Simulation summary

MgSc4PdCu2(11-20) slab (space group No. 166), film 9.3 angstroms in thickness; LDA (remark: doubtful: it includes the strain energy of another functional's geometry); specific surface energy: 1.49 J/m²
Pd3Au4Cu(010) slab (space group No. 12), film 10.0 angstroms in thickness; EAM (force field); specific surface energy: 1.32 J/m²
Pd8AgGa2(110) slab (space group No. 12), film 3.8 angstroms in thickness; r2SCAN; specific surface energy: 1.59 J/m²
CdHg2Se3(010) slab (space group No. 9), film 6.5 angstroms in thickness; HISS (remark: doubtful: it includes the strain energy of another functional's geometry); specific surface energy: 0.30 J/m²
LaIrO4(001) slab (space group No. 14), film 3.7 angstroms in thickness; BLYP (remark: doubtful: it includes the strain energy of another functional's geometry); specific surface energy: 0.76 J/m²
BaRuCoO5(010) slab (space group No. 15), film 9.3 angstroms in thickness; PET-OMat-S (machine-learned potential); specific surface energy: 1.16 J/m²
B11 TiAg(101) slab (space group No. 129), film 5.4 angstroms in thickness; rMS-RPBEl (remark: doubtful: it includes the strain energy of another functional's geometry); specific surface energy: 1.58 J/m²
K2BaCd2Te4 (space group C2/m), (010) surface, 9.2 Å film; GAM (remark: doubtful: it includes the strain energy of another functional's geometry); specific surface energy: 0.33 J/m²